{"formula": "Cu substituting for Sc at the Σ3 (112)[1-10] symmetric tilt grain boundary in L12 Al3Sc", "case": "one solute atom per 1.64 nm²", "xc": "DFT-r2SCAN", "remark": "not checked against measurements; the solute relaxes over 1 Å off that site", "segregation energy from a substitutional site in bulk Al3Sc (negative if bound) (most stable site) [eV]": -1.48}
{"formula": "Cu substitution for Al at the coincidence-lattice interface between Al₃Sc(111) and O-terminated α-quartz SiO₂(0001)", "case": "substituting for Al 3.0 Å from the interface plane, one solute atom per 0.87 nm², matched at 3:4 surface cells, rotated by 30°, SiO2 strained by 1.7% and 1.7%", "xc": "DFT-r2SCAN", "remark": "not checked against measurements; an idealized interface, with no sites tried inside the SiO2; the partner has distorted; a lower structure may exist", "segregation energy from a substitutional site in bulk Al3Sc (negative if bound) [eV]": -0.03}